Simulation summary

At the detailed balance with unit sticking on rev-vdW-DF2 level, c-CH2CH2CH2CH2CHCH adsorbed on the Si-terminated h-MoSi2(10-11) surface (remark: this method missed its lab check on binding energies) shows a log10 of the desorption rate constant in s⁻¹ at 200 °C of 3.8, a log10 of the desorption rate constant in s⁻¹ at 300 °C of 6.2 and a log10 of the desorption rate constant in s⁻¹ at 400 °C of 7.9.